Computed values

orthorhombic Hf₂ZrVZn₂Ga₂ (space group C222, no. 21) was studied in optB88-vdW (remark: doubtful: it includes the strain energy of another functional's geometry), where its ΔE_mix vs. I-4m2 HfZrZnGa and I-4m2 HfVZnGa equals 24.98 meV atom⁻¹.